Simulation summary

| Formula | Symmetry | Functional | Remark | Formation energy [eV/atom] |
|---|---|---|---|---|
| DyMn2O6 | P-31m | PBEsol | not the ground state | -2.18 |
| Cu3Sc3SeS5 | P31m | HSE06 | doubtful: it includes the strain energy of another functional's geometry | -1.23 |
| ScZr2N3 | P-3m1 | AM05 | - | -1.92 |
| BaNi3Zn2 | P6/mmm | LAK | - | -0.05 |
| ZnHfN2 | P3m1 | SCAN+rVV10 | - | -1.26 |
| NaLi2ScP2 | P-3m1 | PET-OMat-S+D3(BJ) (machine-learned potential) | - | -0.92 |
| NaLaTe2 | R-3m | SCAN+rVV10 | - | -1.58 |
| Mo2Al3 | C2/m | PBEsol | - | -0.18 |
| Mg2Hg2STe3 | Pmm2 | rVV10+SOC | - | -0.55 |
| MgB2SiN4 | I-42m | PBEsol | - | -0.88 |
| Sn4S6TeSe | Pm | LDA | doubtful: it includes the strain energy of another functional's geometry | -0.41 |
| PbHg2ZnS4 | Pmm2 | PET-MAD-S 1.6+D3(BJ) (machine-learned potential) | doubtful: it relaxed to a cell whose proportions differ from the given one's by over 8% | -0.51 |